| Compound | Symmetry | Case | measured | Theory | Remark | Result |
|---|---|---|---|---|---|---|
| Ni7Pt2Ca3 | R-3m | neutral Vac_Ca defect (16-fold site), vs. pure elements, 36 atoms/cell | - | PBEsol | - | defect formation energy 2.90 eV |
| Ti2ZrMoTe8 | P2/m | sheet, 2 layers | - | LDA | not the ground state | magnetic moment per atom 0.00 μB/atom |
| Hf3Ti2S10 | C2/m | - | - | rVV10 | - | lowest zone-center optical phonon frequency (negative if imaginary) -49.98 cm^-1 |
| Fr2PdBr6 | Fm-3m | (111) surface, 6.2 Å film | - | r2SCAN | - | EA 5.05 eV |
| RhTiBaP2 | I-4m2 | neutral Vac_Ti defect, 25 atoms per supercell | - | r2SCAN | - | average nearest-neighbor outward relaxation at the defect site -0.093 Å; maximum host-atom displacement 0.157 Å |
| Sn2NiCu2Au | C2/m | (100) surface, 19.5-Å-thick slab | - | PBEsol | - | density of states within about 0.2 eV of the Fermi energy 0.384 states/eV per atom |
| NiTi3S6 | R-3 | (11-20) surface, 5.8-Å-thick slab | bulk Ni0.3333TiS2 (alloy): band gap 0 eV (a metal, no gap) | PBEsol+DMFT | - | computed band gap E_g 0.00 eV |
| Ru3TaB | Pm-3m | neutral Ru_i defect, vs. pure elements, 40 atoms/cell | - | BLYP | doubtful: it includes the strain energy of another functional's geometry | defect formation energy 5.16 eV |
| IrY2Ge | P21/m | (100) surface, 10.7-Å-thick slab | - | PBEsol | - | surface energy 1.22 J/m^2 |
| Y2CBr2 | R-3m | - | - | LDA (VWN) | - | conduction-band effective mass 0.47 mₑ |
| SnGe3Se3Te | Cm | - | - | PET-OMat-S (machine-learned potential) | - | volume 26.3 A^3/atom |
| SrCuTeO6 | P312 | neutral O vacancy, 27-atom cell, from the pure elements | - | HSE06 | doubtful: it includes the strain energy of another functional's geometry | defect formation energy -1.95 eV |
| NiIrScMg | F-43m | Fe_Ir defect, 1 in every 8 substituted | - | r²SCAN+rVV10 | - | ΔE_sub 2.78 eV |
| MgZr2N | R3m | neutral Mg vacancy, 28-atom cell, from the pure elements | - | r²SCAN+rVV10 | - | defect formation energy 2.42 eV |
| AlNiTh | P-62m | (10-10) surface, 6.0-Å-thick slab | - | HSE06 | doubtful: it includes the strain energy of another functional's geometry | surface energy 1.60 J/m^2 |
| Ni13Fe3 | P-6m2 | - | - | PBEsol | - | cell parameter a 4.926 Å; cell parameter along the c axis 8.029 Å |
| Pb4F7I | Cmcm | neutral Vac_Pb defect (11-fold site), vs. pure elements, 24 atoms/cell | - | HSE06 | doubtful: the cell's symmetry or starting geometry may have kept it from a lower structure | defect formation energy 5.55 eV |
| CrKS2 | P-3m1 | (11-20) surface, 7.2-Å-thick slab | - | TPSS | - | highest spin moment of any atom 3.021 Bohr magnetons |
| Zn3Ga2Ge3N8 | P-4 | C substituting for N (next to 1 Ga, 2 Ge and 1 Zn), 1 in 16 | - | r²SCAN+rVV10 | doubtful: it includes the strain energy of another functional's geometry | ΔE_sub 2.95 eV |
| NbS2F2 | P-1 | neutral S_i defect, vs. pure elements, 30 atoms/cell | - | r²SCAN+D3(BJ) | - | defect formation energy 1.78 eV |
| In3CdZn2P3Se3 | Cm | - | - | PET-MAD-S 1.6 (machine-learned potential) | - | speed of sound (shear waves, polycrystal) 2.293 km/s; Θ_D (elastic) 260.1 K |
| ZnBi2F12 | - | sheet | - | r²SCAN+D3(BJ) | - | EA 7.82 eV |
| PtRh3Ir3 | R-3 | (0001) surface, 8.8-Å-thick slab | - | PBEsol | - | density of states within about 0.2 eV of the Fermi energy 1.288 states/eV per atom |
| CrSnO2 | P63/mmc | Bi substituting for Sn, 1 in 8 | - | PBEsol+DMFT | - | largest persistent d-electron local moment in the paramagnet 2.944 Bohr magnetons; maximum short-time (τ = 0) d-shell moment 3.080 Bohr magnetons |